InN₂Zr₃ in P6₃/mmc, neutral Zr vacancy (3-fold site), cell size N_atoms = 36
functional: r²SCAN
D(E) averaged from about 0.4 eV below to about 0.4 eV above EF: 0.394 states/eV per atom

UAs in Pm-3m, Pb substituting for As, 1 in 16
functional: r²SCAN
D(E) averaged from about 0.4 eV below to about 0.4 eV above EF: 1.149 states/eV per atom
spin polarisation in the vicinity of the Fermi level: 77.19 %
net spin magnetization integrated over the cell: 46.86 μB
largest single-site spin moment (m_max): 2.820 μB

Ni₉SbSn₂ in P4/mmm, Ni-site Pt (site 4 of 4), 1 out of 36
functional: r²SCAN
D(E) averaged from about 0.4 eV below to about 0.4 eV above EF: 0.595 states/eV per atom

FeCo2Ni in P3m1, Cr substituting for Fe (next to 9 Fe and 3 Ni), 11.1% Cr
functional: r²SCAN
remark: doubtful
D(E) averaged from about 0.4 eV below to about 0.4 eV above EF: 0.792 states/eV per atom
spin polarisation in the vicinity of the Fermi level: -61.40 %
net spin magnetization integrated over the cell: 56.63 μB
largest single-site spin moment (m_max): 2.884 μB